| Compound | Symmetry | Case | Theory | Remark | Result |
|---|---|---|---|---|---|
| Mg4ZnO5 | No. 87 | - | HSE06 | or more | least vertical distance from the electrons' band to the next, near its edge, in HSE06 3 eV; least vertical distance from the electrons' band to the next, near its edge, in HSE06, up to 5 eV 5.00 eV |
| MgCd4O5 | I-4 | - | HSE06 | or more | least vertical distance from the electrons' band to the next, near its edge, in HSE06 3 eV; least vertical distance from the electrons' band to the next, near its edge, in HSE06, up to 5 eV 5.00 eV |
| ZnAl2O4 spinel | - | - | HSE06 | or more | least vertical distance from the electrons' band to the next, near its edge, in HSE06 3 eV |
| Zn2Be3Ge2Si3N10 | Pmc21 | carriers: electrons | HSE06 | - | least vertical distance from the electrons' band to the next, near its edge, in HSE06 0.18 eV; least vertical distance from the electrons' band to the next, near its edge, in HSE06, up to 5 eV 0.18 eV |
| PbSb2O6-type SrSb2O6 | P-31m | - | HSE06 | or more | least vertical distance from the electrons' band to the next, near its edge, in HSE06 3 eV |
| GaPO4 | No. 82 | - | HSE06 | or more | least vertical distance from the electrons' band to the next, near its edge, in HSE06 3 eV |
| InAlO3 | No. 12 | - | HSE06 | or more | least vertical distance from the electrons' band to the next, near its edge, in HSE06 3 eV |
| CdAs2O6 | No. 162 | - | HSE06 | or more | least vertical distance from the electrons' band to the next, near its edge, in HSE06 3 eV |